Computed values

[DFT-r2SCAN] Y12Ru6Bi (Im-3): mean atoms-in-molecules (AIM) basin volume for Y = 19.9 Å3, mean atoms-in-molecules (AIM) basin volume for Ru = 31.4 Å3, mean atoms-in-molecules (AIM) basin volume for Bi = 48.9 Å3
[DFT-r2SCAN] Co2Sb3Te (Pm, #6): imaginary part of the interband dielectric function at 3 eV = 26, imaginary part of the interband dielectric function at 5 eV = 8.8
[DFT-r2SCAN] SnZnTi4C2 (P-6m2, #187): ε_1 at 633 nm = -1.2, imaginary permittivity ε″ at 633 nm = 17
[DFT-r2SCAN] Ba3Ge6O9N4 (P3, #143): Ba 5p orbital occupancy per atom = 5.9, centroid of the occupied Ba 5p PDOS (E_VBM = 0) = -10.38 eV, Ge 4s orbital occupancy per atom = 0.6, centroid of the occupied Ge 4s PDOS (E_VBM = 0) = -7.77 eV, Ge 4p orbital occupancy per atom = 1.1, centroid of the occupied Ge 4p PDOS (E_VBM = 0) = -3.97 eV
[DFT-r2SCAN] paracelsian-type Ga2SrSi2O8: electron band mass = 0.47 m0
[DFT-r2SCAN] InAgSr3 (Cmcm, #63): intraband plasma frequency = 3.01 eV, rms band velocity at the Fermi level = 4.04 ×10⁵ m/s, λ × ρ_0 = 24.4 ×10⁻¹⁶ Ω m², ω_p,min = 2.73 eV, largest intraband plasma frequency = 3.23 eV, product of resistivity and electron mean free path along the most favourable axis = 20.9 ×10⁻¹⁶ Ω m²
[DFT-r2SCAN] ordered Cs0.5Rb0.5RuO4 (C2/m, #12): electron band mass = 14.00 m0
[r2SCAN+rVV10 shifted to the HSE06 gap] C5H5CuN3O5 (Pnma, #62): RI at 589 nm (along a) = 1.69, refractive index along the b axis at 589 nm = 1.73, refractive index n in the crystallographic c direction at λ = 589 nm = 1.86